First-principles data

According to HSE06, Cu_Al in fluorite-type Al₂Pt (1 out of 16) (remark: doubtful) has a substitution energy of 1.55 eV. At the PET-OMAD-S (machine-learned potential) level, MgZr2Rh (P4mm) (remark: without LO-TO splitting) shows an ω_max(Γ) of 292 cm^-1. At the r²SCAN+rVV10 level, Mn substituting for Co (site 1 of 3) in Ru2RhCo3Al6 (P1) (1 in 9) (remark: doubtful) shows a spin polarisation near the Fermi level of -10.34 %, a net spin magnetic moment per cell of 3.734 Bohr magnetons and a highest spin magnetic moment among all atomic sites of 3.408 Bohr magnetons. At the r²SCAN level, OsCoV₂ (#123) shows a net magnetization of 0.68 μB/atom. According to r²SCAN, InBr₂ (#52) has a theoretical smallest valence-to-conduction band gap at the same k-point of 2.571 eV. According to SevenNet-l3i5+D3(BJ) (machine-learned potential), NbTaP₂ (#7) has an arithmetic mean of the Voigt and Reuss shear moduli of 105.3 GPa, a Young's modulus (Voigt–Reuss–Hill average) of 268.8 GPa and a νH of 0.276. At the PBEsol+DMFT level, the (11-20) surface of Cr4AuGeC2 (P-6m2) (4.3 Å film) shows a largest screened d-shell local moment in the paramagnetic phase of 1.151 Bohr magnetons, an instantaneous d-shell moment (maximum over sites) of 2.259 Bohr magnetons and a quasiparticle mass enhancement of 1.891. At the vdW-DF2 level, Na_Sr (q = 0) in PbSrNa₂Cl₆ (#146) (supercell size: 40 atoms, reference: pure elements) (remark: doubtful: it includes the strain energy of another functional's geometry) shows an E_f of 4.61 eV.